| formula | space group | case | method | remark | result |
|---|---|---|---|---|---|
| Mn2FeNi | #123 | +0.5% equibiaxial strain in (100) | WC | doubtful | DOS within ~0.2 eV of EF 1.398 states/eV per atom; mean Fermi velocity ⟨vF⟩ 2.616 10⁵ m/s |
| InGa4AsSb4 | #160 | +2% equibiaxial strain in (0001) | vdW-DF-C09 | - | DOS within ~0.2 eV of EF 0.051 states/eV per atom |